## R-3m RbHoO2(10-11) on P-4m2 Si3Ge(210) [diamond structure (310)]
r2SCAN+rVV10 results
work of separation: 1.48 J/m²
shortest distance across: 1.67 Å
interface dipole: -4.86 eV

## Ga$_{2}$Te$_{5}$(100) (I4/m)/CaF$_{2}$(111) (Fm$\bar{3}$m)
r2SCAN+rVV10 results
work of separation: 0.200 J/m²
shortest distance across: 3.29 Å
interface dipole: 0.0210 eV